First-principles data

Bi4S3Se3 (Pmc2_1); r2SCAN+rVV10 and r2SCAN; elastic constant (C11): 86.0 GPa; elastic constant (C12): 29.8 GPa; elastic constant (C13): 23.8 GPa; elastic constant (C22): 67.0 GPa; elastic constant (C23): 20.7 GPa; elastic constant (C33): 40.8 GPa
Cu6NbSe8V (P-42m); DFT (r2SCAN); elastic constant (C11): 81.2 GPa; elastic constant (C12): 18.0 GPa; elastic constant (C13): 18.0 GPa; elastic constant (C33): 81.0 GPa; elastic constant (C44): 20.3 GPa; elastic constant (C66): 20.4 GPa